Calculated properties

CGe5Si2 (Cmm2), neutral point defect Cu_i, 32-atom cell, from the pure elements by LDA (remark: doubtful: it includes the strain energy of another functional's geometry) → E_f 0.94 eV
Cl2Mn2S (C2/m), neutral point defect V_Mn, 30-atom cell, from the pure elements by rVV10 → E_f 1.14 eV
Hf2Pt2AlSb (Fdd2), neutral Hf-on-Pt antisite, 24-atom cell, from the pure elements by SevenNet-0 (machine-learned potential) → E_f 4.47 eV
Cu4MnSe4 (I-42m), neutral point defect Cu_i, 36-atom cell, from the pure elements by PET-OMat-S (machine-learned potential) → E_f 0.38 eV
HfIr9Sc2 (P4/mmm), neutral point defect B_i, 24-atom cell, from the pure elements by optB88-vdW (remark: doubtful: it includes the strain energy of another functional's geometry) → E_f -1.14 eV
AsSb3Te3 (C2/m), neutral point defect Te_Sb (site 3 of 3), 42-atom cell, from the pure elements by r²SCAN+D3(BJ) → E_f 1.10 eV
Ga3Se4 (P-43m), neutral point defect C_i, 28-atom cell, Se-rich by r²SCAN (remark: doubtful: it includes the strain energy of another functional's geometry) → E_f 2.24 eV
Pb4S5Se2Sn3 (Cm), neutral point defect Pb_Sn (site 3 of 3), 42-atom cell, from the pure elements by GGA-PBEsol → E_f -0.19 eV